Calculated properties

ωB97M-V//ωB97X-D3(BJ) predicts that the gas-phase silylation Cu(P(CH3)3)(acac) + SiH4 → Cu(P(CH3)3)(SiH3) + Hacac (Hacac: acetylacetone (enol), acac: acetylacetonate) (remark: not checked against measurements) has an enthalpy change of the reaction at 298 K of 84.5 kJ mol⁻¹, a ΔGr at 1 bar and 100 °C of 73.4 kJ mol⁻¹, a ΔGr at 1 bar and 200 °C of 70.3 kJ mol⁻¹, a ΔGr at 1 bar and 300 °C of 67.1 kJ mol⁻¹ and a ΔGr at 1 bar and 400 °C of 63.9 kJ mol⁻¹.
ωB97M(2)//PBE0-D3(BJ) gives the gas-phase reaction Rh(EtCp)(chd) → Rh(cyclo[CH2CHCHCHCHCH]) + cyclo[C(CH2CH3)CHCH2CHCH] (chd: 1,3-cyclohexadiene) (remark: not checked against measurements; a ground state's spin is unsure) a reaction enthalpy ΔrH at T = 298 K of 388.7 kJ mol⁻¹.
optB88-vdW//PBE0-D3(BJ) gives the gas-phase reaction MoH2Cp2 → MoHCp2 + H (remark: not checked against measurements) a reaction enthalpy ΔrH at T = 298 K of 289.9 kJ mol⁻¹.
CCSD(T)//PBE0-D3(BJ) predicts that the gas-phase reaction Ir(acac)(cod) + NH3 → Ir(NH2)(cod) + Hacac (acac: acetylacetonato, cod: 1,5-cyclooctadiene) (remark: not checked against measurements; a species has a lower, rearranged form) has a reaction enthalpy ΔHr at T = 298 K of 184.1 kJ mol⁻¹.
rev-vdW-DF2//PBE0-D3(BJ) predicts that the gas-phase reaction SiCl3N(C(CH3)(NCH(CH3)2))(CH(CH3)2) → SiCl3N(C(CH3)(NCHCH3))(CH(CH3)2) + CH3 (remark: not checked against measurements) has a reaction enthalpy ΔrH at T = 298 K of 297.1 kJ mol⁻¹.
r2SCAN-D4//PBE0-D3(BJ) predicts that the gas-phase reaction BiPh3 + HF → BiPh2F + C6H6 (remark: not checked against measurements) has a reaction enthalpy ΔHr at T = 298 K of -74.6 kJ mol⁻¹.
ωB97M(2)//PBE0-D3(BJ) gives the gas-phase reaction CH3NH2 → CH2NH + H2 (remark: not checked against measurements) a reaction enthalpy ΔrH at T = 298 K of 115.3 kJ mol⁻¹.
rev-vdW-DF2//PBE0-D3(BJ) predicts that the gas-phase reaction Pt(CH2CHCH2)2 → PtH(CH2CHCH2) + CH2CCH2 (remark: not checked against measurements) has a reaction enthalpy ΔrH at T = 298 K of 249.4 kJ mol⁻¹.
CCSD(T)//PBE0-D3(BJ) gives the gas-phase reaction Al(EtCp)I2 → Al(cyclo[C(CH2)CHCHCHCH])I2 + CH3 (remark: not checked against measurements) a reaction enthalpy ΔrH at T = 298 K of 330.8 kJ mol⁻¹.
r2SCAN-D4//ωB97X-D3(BJ) gives the vapor-phase reaction of the trimethylenemethane complex Ru(TMM)(CO)2 with CH3OH yielding RuH(CH3O)(TMM)(CO)2 (tmm: trimethylenemethane) (remark: the same calculation in ωB97M-V missed its lab check on transition metals' reaction enthalpies; a species has a lower, rearranged form) an enthalpy change of the reaction at 298 K of 44.2 kJ mol⁻¹.
ωB97M(2)//PBE0-D3(BJ) gives the gas-phase reaction Al(acac)I2 → Al(CH3C(O)CHC(CH2)O)I + HI (acac: acetylacetonate) (remark: not checked against measurements) a reaction enthalpy ΔrH at T = 298 K of 277.3 kJ mol⁻¹.
CCSD(T)//ωB97X-D3(BJ) gives the gas-phase reaction SiCl(CH3)3 + cyclo[OSiH2OSiH2] → Si(CH3)3(OSiH2OSiH2Cl) (second reactant: a molecular model of a siloxane ring of two Si; surface modeled: silica) (remark: not checked against measurements) an enthalpy change of the reaction at 298 K of -138.7 kJ mol⁻¹.
ωB97M-V//ωB97X-D3(BJ) (ωB97X-V for some structures) gives the gas-phase reaction MoOF4 + Si(NH2)4 → MoO(NHSi(NH2)3)F3 + HF (second reactant: a molecular model of an amino group; surface modeled: silicon nitride) (remark: not checked against measurements; the new group bends back onto the metal, which a surface may not allow) an enthalpy change of the reaction at 298 K of -17.3 kJ mol⁻¹, a ΔGr at 1 bar and 100 °C of -8.8 kJ mol⁻¹, a ΔGr at 1 bar and 200 °C of -6.2 kJ mol⁻¹, a ΔGr at 1 bar and 300 °C of -3.6 kJ mol⁻¹ and a ΔGr at 1 bar and 400 °C of -1.1 kJ mol⁻¹.
ωB97M(2)//PBE0-D3(BJ) predicts that the gas-phase reaction HfBr3 → HfBr2 + Br (remark: not checked against measurements) has a reaction enthalpy ΔrH at T = 298 K of 434.4 kJ mol⁻¹.
PBE0-D3(BJ) gives the gas-phase reaction WOCl2 → WOCl + Cl (remark: a ground state's spin is unsure) a reaction enthalpy ΔrH at T = 298 K of 449.0 kJ mol⁻¹ and a ΔS_rxn (298 K, 1 bar) of 132 J/(mol K).
ωB97M-V//PBE0-D3(BJ) gives the gas-phase reaction InH2Me → InH + CH4 (remark: not checked against measurements) a reaction enthalpy ΔHr at T = 298 K of -18.8 kJ mol⁻¹, a Gibbs energy change on reaction at 298 K and 1 bar of -50 kJ mol⁻¹, a Gibbs energy change on reaction at 500 K and 1 bar of -71 kJ mol⁻¹ and a Gibbs energy change on reaction at 700 K and 1 bar of -91 kJ mol⁻¹.
ωB97M(2)//PBE0-D3(BJ) gives the gas-phase reaction Ge(NEt2)4 + NH3 → Ge(NH2)(NEt2)3 + HNEt2 (remark: not checked against measurements) a reaction enthalpy ΔHr at T = 298 K of -0.5 kJ mol⁻¹.
RPBE//PBE0-D3(BJ) gives the gas-phase reaction Si3H8 → Si2H6 + SiH2 (remark: not checked against measurements) a reaction enthalpy ΔrH at T = 298 K of 220.5 kJ mol⁻¹.
r2SCAN-D4//PBE0-D3(BJ) gives the gas-phase reaction Pt(acac)2 → Pt(acac)(CH3) + CH3C(O)CHCO (acac: acetylacetonate) (remark: not checked against measurements) a reaction enthalpy ΔrH at T = 298 K of 310.1 kJ mol⁻¹.
r2SCAN-D4//PBE0-D3(BJ) predicts that the gas-phase reaction InH2(NiPr2) → InH2(NHiPr) + propene (remark: not checked against measurements) has a reaction enthalpy ΔHr at T = 298 K of 64.8 kJ mol⁻¹.
r2SCAN-D4//ωB97X-D3(BJ) predicts that the vapor-phase conversion of ScCl3 and AlH3 into ScHCl2 and AlH2Cl by exchange of ligands (remark: not checked against measurements) has an enthalpy change of the reaction at 298 K of 61.9 kJ mol⁻¹.
optB88-vdW//PBE0-D3(BJ) gives the gas-phase reaction Al(N(CH3)2)(C2H5)2 → AlH(N(CH3)2)(C2H5) + C2H4 (remark: the same calculation in ωB97M-V missed its lab check) a reaction enthalpy ΔrH at T = 298 K of 107.1 kJ mol⁻¹.
PBE0-D3(BJ) gives the gas-phase reaction SnCl3(O2CH) → SnHCl3 + CO2 (remark: not checked against measurements) a reaction enthalpy ΔHr at T = 298 K of 15.4 kJ mol⁻¹ and a ΔS_rxn at 298 K and 1 bar of 143 J/(mol K).
PBE0-D3(BJ)//ωB97X-D3(BJ) predicts that the vapor-phase conversion of SiCl4 and Zn(C2H5)2 into SiCl3CH2CH3 and Zn(C2H5)Cl by exchange of ligands (remark: not checked against measurements) has an enthalpy change of the reaction at 298 K of -104.5 kJ mol⁻¹.
PBE0-D3(BJ)//ωB97X-D3(BJ) gives vapor-phase SiCl2 insertion into a bond of MoO2I2 producing MoO2(SiCl2I)I (remark: the same calculation in ωB97M-V missed its lab check on transition metals' reaction enthalpies; a species has a lower, rearranged form) an enthalpy change of the reaction at 298 K of -117.0 kJ mol⁻¹.
PBE0-D3(BJ) gives the gas-phase reaction PbEt2 → PbHEt + C2H4 (remark: not checked against measurements) a reaction enthalpy ΔHr at T = 298 K of 114.6 kJ mol⁻¹ and a ΔS_rxn at 298 K and 1 bar of 153 J/(mol K).
CCSD(T)//PBE0-D3(BJ) predicts that the gas-phase reaction Al(EtCp)I2 → AlHI2 + cyclo[C(CHCH3)CHCHCHCH] (remark: not checked against measurements) has a reaction enthalpy ΔrH at T = 298 K of 184.6 kJ mol⁻¹.
ωB97M-V//PBE0-D3(BJ) gives the gas-phase reaction ZnMe(nPr) → ZnHMe + propene (remark: not checked against measurements) a reaction enthalpy ΔHr at T = 298 K of 89.7 kJ mol⁻¹, a Gibbs energy change on reaction at 298 K and 1 bar of 48 kJ mol⁻¹, a Gibbs energy change on reaction at 500 K and 1 bar of 18 kJ mol⁻¹ and a Gibbs energy change on reaction at 700 K and 1 bar of -12 kJ mol⁻¹.
r2SCAN-D4//ωB97X-D3(BJ) predicts that the gas-phase oxidative-addition pathway from Pt(PF3)3 + SiH4 to PtH(SiH3)(PF3)3 (remark: the same calculation in ωB97M-V missed its lab check on transition metals' reaction enthalpies) has an enthalpy change of the reaction at 298 K of -53.8 kJ mol⁻¹.
r2SCAN+rVV10//PBE0-D3(BJ) predicts that the gas-phase reaction Al(N(CH3)2)2F → Al(N(CH3)2)2 + F (remark: not checked against measurements) has a reaction enthalpy ΔrH at T = 298 K of 653.9 kJ mol⁻¹.
CCSD(T)//ωB97X-D3(BJ) predicts that the gas-phase silylation NbF5 + SiH2Cl2 → Nb(SiHCl2)F4 + HF (remark: not checked against measurements) has an enthalpy change of the reaction at 298 K of 157.5 kJ mol⁻¹.
PBE0-D3(BJ) gives the gas-phase reaction Ti(OiPr)4 + H2S → Ti(OiPr)3(SH) + iPrOH (remark: not checked against measurements) a reaction enthalpy ΔHr at T = 298 K of 29.0 kJ mol⁻¹ and a ΔS_rxn at 298 K and 1 bar of 40 J/(mol K).